{"compound": "trigonal Ag₂TiNbS₄", "space_group": "P3", "method": "r2SCAN+rVV10", "formation enthalpy [eV atom⁻¹]": -1.0}
{"compound": "MnB4", "space_group": "Pnnm", "system": "(101) surface", "method": "r²SCAN", "specific surface energy [J/m2]": 2.1}
{"compound": "orthorhombic HfMnSi", "space_group": "Pnma", "method": "r²SCAN", "crystal density [g/cc]": 9.26, "E_hull (compound itself excluded from the hull) [meV atom⁻¹]": -89, "cohesion energy [eV atom⁻¹]": 5.48, "N(E_F) [per eV per atom]": 0.24}
{"compound": "NaNbO3", "space_group": "Cmcm", "experimental value": "NaNbO3 (orthorhombic, Pbcm): density = 4.55 g/cm³", "method": "r²SCAN", "crystal density [g/cc]": 4.63, "E_hull (compound itself excluded from the hull) [meV atom⁻¹]": 74, "cohesion energy [eV atom⁻¹]": 5.87}
{"compound": "hexagonal CuFeSc₂O₅", "space_group": "P-6m2", "method": "r2SCAN+U", "bulk modulus B_0 [GPa]": 174}
{"compound": "triclinic SrCu₂RhN₃", "space_group": "P-1", "method": "r²SCAN", "formation enthalpy [eV atom⁻¹]": -0.2}
{"compound": "monoclinic TiVPd₂Si₂", "space_group": "P2₁/m", "system": "double counting: fixed, bands: pbesol, kelvin: 600", "method": "PBEsol+DMFT at 600 K with a fixed double counting", "DMFT magnetic-ion character of the band-edge states (lesser of the two edge values, 0 if there is no gap or a broad band defines it) [%]": 0.00}
{"compound": "Lu4Co3RuO14", "space_group": "R-3m", "method": "r2SCAN+U", "max. atomic moment [Bohr magnetons]": 1.57, "volume magnetization μ_0M [T]": 0.00, "magnetic energy difference ΔE = E_other − E_FM (lowest-energy other order) [meV per magnetic atom]": -4}
{"compound": "monoclinic Pb₂ScOsO₆", "space_group": "C2/m", "method": "HSE06", "magnetic moment per atom [μB/atom]": 0.0}
{"compound": "tetragonal PtTi₂O₆", "space_group": "P4₂/mnm", "method": "r²SCAN", "average volume per atom [Å³ per atom]": 11}
{"compound": "monoclinic CaW₂O₇", "space_group": "P2₁/c", "system": "no spin", "method": "r²SCAN", "average volume per atom [Å³ per atom]": 13}
{"compound": "monoclinic Ca₂GaSnN₃", "space_group": "P2₁/m", "method": "HSE06", "magnetic moment per atom [μB/atom]": 0.0}